Calculated properties

[r²SCAN] triclinic KEu(SO4)2 (space group P-1): effective electron mass at 16° to the a direction = 10 mₑ, effective electron mass at 17° to the [111] direction = 24 mₑ, effective electron mass at 24° to the [01−1] direction = 48 mₑ
[r²SCAN] trigonal TlHgScF6 (space group P312): effective mass of electrons in the (001) plane = 0.94 mₑ, c-axis electron effective mass = 1.5 mₑ
[r²SCAN] monoclinic Na2CaZrO4 (space group P2/m): effective electron mass in the b direction = 0.64 mₑ, effective mass of electrons in the [101] direction = 1.9 mₑ, effective mass of electrons in the [10−1] direction = 5.0 mₑ
[r2SCAN+rVV10] monoclinic Al3AsTe3 (space group Cm): electron effective mass in a direction tilted 2 degrees from the c axis = 0.20 mₑ, effective electron mass in the b direction = 0.48 mₑ, effective electron mass at 2° to the a* axis = 0.66 mₑ
[r2SCAN+rVV10] monoclinic C10H14 (space group P21/c): electron effective mass in a direction tilted 16 degrees from the c axis = 2.4 mₑ, effective electron mass in the b direction = 6.9 mₑ, effective electron mass at 16° to the a* axis = 8.0 mₑ
[r²SCAN] trigonal Ba2PdPtO6 (space group P-3m1): effective mass of electrons in the (001) plane = 1.9 mₑ, c-axis electron effective mass = 2.1 mₑ
[r2SCAN+rVV10] orthorhombic LiSbOS (space group Pca21): electron m* (∥ a) = 0.17 mₑ, c-axis electron effective mass = 0.96 mₑ, effective electron mass in the b direction = 39 mₑ
[r²SCAN] monoclinic BaPbCr2O8 (space group C2/m): effective electron mass in the b direction = 1.4 mₑ, effective electron mass at 15° to the a direction = 2.1 mₑ, electron mass 15° off the ab-plane normal = 6.7 mₑ